{"formula": "α-cristobalite SiO2(101) surface with 4.9 single silanol groups/nm²", "case": "reaction O-H* + ZrCp(NMe2)3 → O-Zr(NMe2)3* + CpH (first ligand exchange), slab area 1.63 nm² per cell", "xc": "transition-state theory on rev-vdW-DF2//r2SCAN+rVV10", "remark": "r2SCAN+rVV10 missed its lab check on barriers; a barrierless path may exist; a higher saddle may lie on the way", "log10(kf/s⁻¹) at 100 °C starting from the adsorbed pre-reaction complex": 4.1, "log10(kf/s⁻¹) at 200 °C starting from the adsorbed pre-reaction complex": 6.1, "log10(kf/s⁻¹) at 300 °C starting from the adsorbed pre-reaction complex": 7.4, "log10(kf/s⁻¹) at 400 °C starting from the adsorbed pre-reaction complex": 8.3}